Calculated properties

## clean (010) facet of β-Ga2O3, reaction GaCl3* + DME(g) → GaCl3(DME)* (DME = 1,2-dimethoxyethane) at a top Ga atom (originally bonded to 3 O), cell area 1.37 nm²
ωB97M-V//r2SCAN+rVV10 results
remark: not checked against measurements; a state may be metastable; the surface is metastable, as it has a lower form
ΔE_uptake of the ligand: -1.22 eV

## (110) ZnF2, reaction Zn* + F* + Hdmae(g) → Zn(dmae)* + HF(g) (dmae = 2-dimethylaminoethoxide) at a top Zn atom (originally bonded to 5 F), cell area 1.65 nm²
r2SCAN+rVV10 results
remark: not checked against measurements
ΔE_uptake of the ligand: -1.21 eV

## α-AlF3(11-20), reaction Al* + F* + HCOOH(g) → Al(HCOO)* + HF(g) at a top Al atom (originally bonded to 5 F), 1.39 nm² cell
RPBE//r2SCAN+rVV10 results
remark: not checked against measurements
ΔE_uptake of the ligand: -0.34 eV

## fluorinated Y2O3(111) surface of the bixbyite phase at a F coverage of 3.1 nm⁻², reaction Y* + F* + CH3OH(g) → Y(OCH3)* + HF(g) at a top Y atom (originally bonded to 3 O and 3 F), cell area 1.94 nm²
rev-vdW-DF2//r2SCAN+rVV10 results
remark: not checked against measurements
ΔE_uptake of the ligand: 0.51 eV

## GaN(0001) with 3 F per 4 outermost Ga atoms, reaction Ga* + F* + Zn(C2H5)2(g) → Ga(C2H5)* + ZnF(C2H5)(g) at a top Ga atom (originally bonded to 3 N and 3 F), cell area 1.40 nm²
r2SCAN+rVV10 results
remark: not checked against measurements; the polar slab has an unscreened field
ΔE_uptake of the ligand: -0.50 eV

## SnO2(110) (rutile, fluorinated, F coverage 9.3 nm⁻²), reaction Sn(C2H5)3* + F* + Zn(C2H5)2(g) → Sn(C2H5)4* + ZnF(C2H5)(g) at a top Sn atom (originally bonded to 5 O and 1 F), cell area 1.29 nm²
r2SCAN+rVV10 results
remark: not checked against measurements; a state may be metastable; sensitive to the slab's thickness
ΔE_uptake of the ligand: 1.29 eV

## surface-fluorinated monoclinic ZrO2(-111) (F coverage: 18.0 atoms/nm²), reaction Zr* + F* + C2H6(g) → Zr(C2H5)* + HF(g) at a top Zr atom (originally bonded to 6 F; already out on the surface, 6.4 Å from its lattice site), for a reconstructed variant of the surface, lateral cell area 1.33 nm²
r2SCAN+rVV10 results
remark: not checked against measurements; includes a rearrangement of the surface; the surface has many rebuilt forms, and lower ones may exist; the surface is metastable, as it has a lower form
ΔE_uptake of the ligand: 2.26 eV

## NiCl2(10-14) with one added NiCl2 unit, reaction Ni(THF)* + THF(g) → Ni(THF)2* at the added Ni atom (originally bonded to 4 Cl), 1.44 nm² cell
HSE06-D3(BJ)//r2SCAN+rVV10 results
remark: not checked against measurements
ΔE_uptake of the ligand: -1.07 eV

## YF3(010), reaction Y(OCH3)* + F* + Si(CH3)3(OCH3)(g) → Y(OCH3)2* + SiF(CH3)3(g) at a top Y atom (originally bonded to 8 F), 1.66 nm² cell
ωB97M-V//r2SCAN+rVV10 results
remark: not checked against measurements
ΔE_uptake of the ligand: -0.02 eV

## (100) surface of HfF4 with one extra HfF4 unit, reaction Hf(C2H5)3* + F* + Zn(C2H5)2(g) → Hf(C2H5)4* + ZnF(C2H5)(g) at the added Hf atom (originally bonded to 6 F), cell area 1.52 nm²
rev-vdW-DF2//r2SCAN+rVV10 results
remark: not checked against measurements
ΔE_uptake of the ligand: 1.77 eV

## (-111) HfF4, reaction Hf* + F* + Hhfac(g) → Hf(hfac)* + HF(g) at a top Hf atom (originally bonded to 6 F), cell area 1.78 nm²
RPBE//r2SCAN+rVV10 results
remark: not checked against measurements
ΔE_uptake of the ligand: 0.65 eV

## (10-10) LaCl3, reaction La(HCOO)2* + Cl* + HCOOH(g) → La(HCOO)3* + HCl(g) at a top La atom (originally bonded to 8 Cl), cell area 1.96 nm²
rev-vdW-DF2//r2SCAN+rVV10 results
remark: not checked against measurements
ΔE_uptake of the ligand: 0.00 eV